Simulation summary

Q: What does DFT-HSE06 give for Fr2TiH6 (space group P-3m1, trigonal)?
A: The ΔHf is -0.08 eV per atom.

Task: estimate the DFT-HSE06 result for K2GeClBr5 (space group I4mm, tetragonal).
Answer: ΔHf -1.24 eV per atom

Task: estimate the DFT-PBEsol result for GaAl5P4As2 (space group Cm).
Answer: ΔHf -0.49 eV per atom

Task: estimate the BEEF-vdW result for Y3Pt2Ni3 (space group P-62m, hexagonal).
Answer: ΔHf -0.75 eV per atom

Task: estimate the N12 result for ordered Zn0.2Hg0.8S0.8Se0.2 (space group P1, triclinic) (remark: doubtful: it includes the strain energy of another functional's geometry).
Answer: ΔHf -0.22 eV per atom

Q: What does MACE-MPA-0 (machine-learned potential) give for SrInB2O6 (space group R-3)?
A: The ΔHf is -2.38 eV per atom.

Task: estimate the DFT-HSE06 result for Hg2TlAlCl4 (space group Cm) (remark: doubtful: it includes the strain energy of another functional's geometry).
Answer: ΔHf -1.10 eV per atom

Task: estimate the DFT-PBEsol result for PbSnZnS3 (space group I4mm, tetragonal).
Answer: ΔHf -0.48 eV per atom

Q: What does MACE-MPA-0 (machine-learned potential) give for PbSrBiSbO6 (space group F-43m, cubic)?
A: The ΔHf is -1.72 eV per atom.

Q: What does DFT (LDA) give for TlGaSSe (space group P3m1, trigonal)?
A: The ΔHf is -0.37 eV per atom.

Task: estimate the DFT-PBEsol result for MnRh2Pt6 (space group C2/m, monoclinic) (remark: not the ground state).
Answer: ΔHf -0.12 eV per atom

Q: What does BEEF-vdW give for Li3AsSe4 (space group P-43m)?
A: The ΔHf is -0.70 eV per atom.

Task: estimate the SevenNet-0 (machine-learned potential) result for Mn2CrSiS6 (space group R3, rhombohedral).
Answer: ΔHf -0.52 eV per atom

Task: estimate the DFT-r2SCAN result for Ni5S5O3 (space group Cm, monoclinic).
Answer: ΔHf -0.49 eV per atom

Q: What does PET-OMAD-S (machine-learned potential) give for Nb3TiGe2Sn2 (space group P3m1)?
A: The ΔHf is -0.25 eV per atom.

When CdSnAs2 (I-42d) is measured, the formation enthalpy is -60.7 kJ/mol.
Task: estimate the DFT-HSE06 result for CdSnAs2 (space group Amm2) (remark: doubtful: it includes the strain energy of another functional's geometry).
Answer: ΔHf -0.13 eV per atom

Q: What does SevenNet-l3i5 (machine-learned potential) give for Zn3Hg3S5Se (space group P1)?
A: The ΔHf is -0.45 eV per atom.

Task: estimate the PET-OMat-S (machine-learned potential) result for Ti2WAl2 (space group C2/m, monoclinic).
Answer: ΔHf -0.24 eV per atom

Q: What does DFT-PBEsol give for MnAu4Mg3 (space group I4/mmm, tetragonal)?
A: The ΔHf is -0.44 eV per atom.

Task: estimate the rVV10 result for C14H12F4At2N2 (space group P2_1/c, monoclinic).
Answer: ΔHf -0.30 eV per atom

Task: estimate the PET-OMAD-S (machine-learned potential) result for MoRh (space group Pmma, orthorhombic).
Answer: ΔHf -0.20 eV per atom

Q: What does rVV10 give for C52H46S4 (space group P-1, triclinic)?
A: The ΔHf is -0.05 eV per atom.

Q: What does DFT-r2SCAN give for SnSi2O6 (space group C222, orthorhombic) (C222 order with 33% unlike pairs)?
A: The ΔHf is -2.47 eV per atom.

Task: estimate the DFT-r2SCAN result for Ti2NbCo6Ni3 (space group R3m, rhombohedral).
Answer: ΔHf -0.17 eV per atom

Task: estimate the r2SCAN+rVV10 result for RhIn2 (space group I4/mcm, tetragonal) (remark: doubtful: it includes the strain energy of another functional's geometry).
Answer: ΔHf -0.41 eV per atom

Q: What does DFT-HSE06 give for ordered RuAsTe0.5Se0.5 (space group P-1, triclinic)?
A: The ΔHf is -0.63 eV per atom.

Q: What does DFT-HSE06 give for V2CoNi3 (space group P4/mmm, tetragonal) (remark: doubtful: the cell isn't fully relaxed)?
A: The ΔHf is -0.11 eV per atom.

Q: What does DFT-r2SCAN give for AuSi2 (space group Pbca, orthorhombic)?
A: The ΔHf is 0.12 eV per atom.

Task: estimate the DFT-r2SCAN result for AgCdSbS4 (space group C2) (C2 order).
Answer: ΔHf -0.16 eV per atom

Q: What does DFT-PBEsol give for RhAu3Cu4 (space group I4/mmm, tetragonal)?
A: The ΔHf is -0.02 eV per atom.

Task: estimate the RPA@r2SCAN result for B2PN (space group Amm2, orthorhombic).
Answer: ΔHf -0.25 eV per atom

Q: What does RPA@r2SCAN give for Sr2SnAs2 (space group Immm)?
A: The ΔHf is -0.89 eV per atom.